La2Co2O3Se2 (#139)
functional: r2SCAN shifted to the HSE06 gap
onset of direct absorption at 1 per μm: 3.80 eV
calculated onset above band gap: 0.48 eV
onset of direct absorption at 10 per μm: 4.39 eV
direct absorption at 589 nm: 0.00 per μm
efficiency of an ideal solar cell 0.5 μm thick by direct absorption: 0.3 %

RbCeCdSe3 (#63)
functional: r2SCAN+rVV10 shifted to the HSE06 gap
onset of direct absorption at 1 per μm: 3.71 eV
calculated onset above band gap: 0.71 eV
onset of direct absorption at 10 per μm: 4.78 eV
direct absorption at 589 nm: 0.00 per μm
efficiency of an ideal solar cell 0.5 μm thick by direct absorption: 1.1 %